Calculated properties

At the r²SCAN level, the K interstitial in Zn3MgSe4 (P-43m) (ordered alloy) shows a Bader charge on K for defect charge state q = +1 of 0.67 e.